compound & space group & case & theory & DOS near E_F (about ±0.4 eV) [states/eV per atom] \\
\hline
ordered Hf0.5Zr1.5AlC & P3m1, No. 156 & neutral interstitial Al, supercell of 32 atoms & DFT-LDA & 0.339 \\
Hf4MoPd & P4/mmm, No. 123 & Ta-on-Hf substitution (next to 9 Hf, 1 Mo and 4 Pd), site fraction 1/16 & hybrid DFT (HSE06) & 0.914 \\